Hf₀.₅Zr₀.₅O₂:(Y,V) in the polar Pca2₁ phase, on 9.38% and 9.38% of cation sites respectively, zero stress, single Hf₁₃Zr₁₃Y₃V₃O₆₄ SQS, homogeneous polarization switching via Pbcm, O ions crossing the cation planes / HSE06 on r2SCAN+rVV10 geometries (remark: the polar phase is strongly distorted) / calculated band-gap energy (at the transition state): 3.19 eV